Computed values

compound; symmetry; system; theory; result
triclinic KIr(HF2)F4; P1; 193Ir Mössbauer effect; DFT-r2SCAN; Ir Mössbauer isomer shift with respect to iridium metal -1.79 mm/s
orthorhombic Y3MgIr2PdZn2; Amm2; 193Ir Mössbauer effect; DFT-r2SCAN; Ir Mössbauer isomer shift with respect to iridium metal 2.11 mm/s
orthorhombic Ca2LaIr; Pnma; 193Ir Mössbauer effect; DFT-r2SCAN; Ir Mössbauer isomer shift with respect to iridium metal 2.48 mm/s
tetragonal La2IrAuC; P4/mmm; 193Ir Mössbauer effect; DFT-r2SCAN; Ir Mössbauer isomer shift with respect to iridium metal 1.68 mm/s
tetragonal ScRu2IrC; P4/mmm; 193Ir Mössbauer effect; DFT-r2SCAN; Ir Mössbauer isomer shift with respect to iridium metal 0.04 mm/s
tetragonal Ti2IrPtCu2In2; P-4m2; 193Ir Mössbauer effect; DFT-r2SCAN; Ir Mössbauer isomer shift with respect to iridium metal 0.72 mm/s
monoclinic K3IrF6; P2_1/c; 193Ir Mössbauer effect; DFT-r2SCAN; Ir Mössbauer isomer shift with respect to iridium metal -3.10 mm/s
Fe3IrPt6; P21/m; 193Ir Mössbauer spectrum; DFT-r2SCAN; Ir Mössbauer isomer shift with respect to iridium metal -0.30 mm/s
tetragonal TiIr2Cu; P4/mmm; 193Ir Mössbauer effect; DFT-r2SCAN; Ir Mössbauer isomer shift with respect to iridium metal 0.64 mm/s
tetragonal La2Rh3IrSi4; P-4m2; 193Ir Mössbauer effect; DFT-r2SCAN; Ir Mössbauer isomer shift with respect to iridium metal 0.08 mm/s
LaRuIrP2; I-4m2; 193Ir Mössbauer spectrum; DFT-r2SCAN; Ir Mössbauer isomer shift with respect to iridium metal -0.28 mm/s
orthorhombic TiNiRuIr; Pmmm; 193Ir Mössbauer effect; DFT-r2SCAN; Ir Mössbauer isomer shift with respect to iridium metal 1.43 mm/s
cubic HfNb2Ir; F-43m; 193Ir Mössbauer effect; DFT-r2SCAN; "Ir Mössbauer isomer shift with respect to iridium metal 1.32 mm/s; Mössbauer quadrupole splitting of iridium 0.00 mm/s"
MgHfRuIr; F-43m; 193Ir Mössbauer spectrum; DFT-r2SCAN; "Ir Mössbauer isomer shift with respect to iridium metal 0.76 mm/s; Mössbauer quadrupole splitting of iridium 0.00 mm/s"
tetragonal NdIrP; I4_1md; 193Ir Mössbauer effect; DFT-r2SCAN; Ir Mössbauer isomer shift with respect to iridium metal 0.60 mm/s
rhombohedral La8RhIr3Au4; R-3m; 193Ir Mössbauer effect; DFT-r2SCAN; Ir Mössbauer isomer shift with respect to iridium metal 3.67 mm/s